Calculated properties

At the r²SCAN with spin–orbit coupling level, MgMn2Pt9 (space group #123) shows a μ_orb of Mn (spins ∥ c) of 0.022 μB and a m_orb(Mn) for M ∥ a of 0.023 μB.
At the r²SCAN with spin–orbit coupling level, TiNiPtGa (space group #119) shows a μ_orb of Ti (spins ∥ c) of 0.017 μB, a μ_orb of Ni (spins ∥ c) of 0.034 μB, a μ_orb of Pt (spins ∥ c) of 0.028 μB, a m_orb(Ti) for M ∥ a of 0.006 μB and a m_orb(Pt) for M ∥ a of 0.009 μB.
According to r²SCAN with spin–orbit coupling, ZrTiMn2 (space group P4/mmm) has a μ_orb of Zr (spins ∥ c) of -0.031 μB, a μ_orb of Mn (spins ∥ c) of 0.003 μB, a m_orb(Zr) for M ∥ a of -0.022 μB, a m_orb(Ti) for M ∥ a of -0.016 μB and a m_orb(Mn) for M ∥ a of 0.001 μB.
At the r²SCAN with spin–orbit coupling level, Cr2CAs (space group #166) shows a μ_orb of Cr (spins ∥ c) of -0.014 μB, a μ_orb of As (spins ∥ c) of 0.004 μB, a m_orb(Cr) for M ∥ a of -0.008 μB and a m_orb(As) for M ∥ a of 0.001 μB.
At the r²SCAN with spin–orbit coupling level, AgCrHfS4 (space group #8) shows a Cr orbital magnetic moment (spin quantization axis along b) of -0.019 μB and an orbital moment of Cr with magnetisation in the [1 0 0.28] direction of -0.019 μB.
According to r²SCAN with spin–orbit coupling, CaMnAs2 (space group #129) has a μ_orb of Mn (spins ∥ c) of 0.018 μB and a m_orb(Mn) for M ∥ a of 0.016 μB.
According to r²SCAN with spin–orbit coupling, FeCuGe (space group #129) has a μ_orb of Fe (spins ∥ c) of 0.043 μB and a m_orb(Fe) for M ∥ a of 0.056 μB.
At the r²SCAN with spin–orbit coupling level, InVCl4 (space group C2/c) shows an orbital magnetic moment of vanadium with spins along [3 0 −1] of -0.037 μB.
At the r²SCAN with spin–orbit coupling level, ScHf2Co3 (space group #123) shows a μ_orb of Hf (spins ∥ c) of -0.024 μB, a m_orb(Sc) for M ∥ a of -0.009 μB and a m_orb(Hf) for M ∥ a of -0.018 μB.
According to r²SCAN with spin–orbit coupling, LiMnAs (space group #129) has a μ_orb of Mn (spins ∥ c) of 0.016 μB and a m_orb(Mn) for M ∥ a of 0.013 μB.
At the r²SCAN with spin–orbit coupling level, NaMnP2O7 (space group P21) shows an orbital moment of Mn with magnetisation in the [1 0 0.93] direction of -0.018 μB and a Mn orbital magnetic moment (spin quantization axis along b) of -0.012 μB.
According to r²SCAN with spin–orbit coupling, Mn2Pd3Pt3 (space group Pmmm) has a μ_orb of Mn (spins ∥ c) of 0.021 μB and a m_orb(Mn) for M ∥ a of 0.026 μB.